According to r²SCAN, Zr37N38 in R-3 has a formation energy of -1.94 eV/atom.
According to PBE0, MgSiO3 in P-1 has a formation energy of -2.91 eV/atom. In the lab, MgSiO3 (α1) shows a formation enthalpy of -1548.9 kJ/mol, or -3.2107 eV/atom (298 K).
At the r²SCAN level, monoclinic calcium gallate shows a formation energy of -2.44 eV/atom.
At the r²SCAN level, Hf2Ta4C5 in C2/m shows a formation energy of -0.87 eV/atom.
At the r²SCAN level, Pm31AsN30 in R-3 shows a formation energy of -1.66 eV/atom.
At the r²SCAN level, KLaAu2Sb2 in P6_3/mmc shows a formation energy of -0.87 eV/atom.
According to r2SCAN+U, Mn11As2O16 in C2/m has a formation energy of -1.87 eV/atom.
According to r2SCAN+rVV10, Se5S in C2 has a formation energy of 0.01 eV/atom.
According to r²SCAN, Cu2Au4Al3 in Imm2 has a formation energy of -0.29 eV/atom.
According to r2SCAN+rVV10, Rh3Bi2 in C2/m has a formation energy of 0.31 eV/atom.
According to r²SCAN, ordered Sr0.2Ca0.8O in C2/m has a formation energy of -3.15 eV/atom.
According to r²SCAN, HfPt5Sn in P4/mmm has a formation energy of -0.87 eV/atom.
At the HSE06 level, Cu2Al4S7 in C2 shows a formation energy of -1.07 eV/atom.
According to HSE06+D3, MgAl2Se2S2 in R-3m has a formation energy of -1.25 eV/atom.
According to r²SCAN, Sc4TaC4 in C2/m has a formation energy of -0.70 eV/atom.
According to r²SCAN, KAuIn3Pb in Cmcm has a formation energy of -0.28 eV/atom.
At the r²SCAN level, LaCuMgS3 in Cmcm shows a formation energy of -1.67 eV/atom.
According to r2SCAN+U, ZnNiWO6 in P4_2nm has a formation energy of -1.51 eV/atom.
At the r2SCAN+D4 level, PbFCl-type bismuth oxybromide shows a formation energy of -1.28 eV/atom. Experiment gives it a formation enthalpy of -297 kJ/mol.
According to r²SCAN, Hf3C2N in P-3m1 has a formation energy of -1.42 eV/atom.
At the r2SCAN+rVV10 level, ordered AlAs0.2P0.8 in Cmc2_1 shows a formation energy of -0.70 eV/atom.
According to r²SCAN, Ac2C2N in C2/m has a formation energy of -0.63 eV/atom.
According to r²SCAN, Y2CdGa3Ge in Cmmm has a formation energy of -0.51 eV/atom.
According to r2SCAN+rVV10, Cs2WO(O2)F4 in P-1 has a formation energy of -2.59 eV/atom.
At the r²SCAN level, Co4Al3Si in P4/mmm shows a formation energy of -0.52 eV/atom.
At the r²SCAN level, CuPS3 in P42/mnm (no spin) shows a formation energy of -0.31 eV/atom.
At the r2SCAN+rVV10 level, W2Re3O2N8H5 in P1 shows a formation energy of -0.65 eV/atom.
According to r²SCAN, Ta2Ge3 in I4/mmm has a formation energy of -0.03 eV/atom.
At the r²SCAN level, Ni3Ga2Ge in P63/mmc shows a formation energy of -0.37 eV/atom.
According to r2SCANh, Sr16Sn7WO32 in P2/m has a formation energy of -2.64 eV/atom.
According to r2SCAN+rVV10, Na2PtAs2 in Cmcm has a formation energy of -0.38 eV/atom.
According to r²SCAN, Sr5Si2N6 in C2/m has a formation energy of -1.15 eV/atom.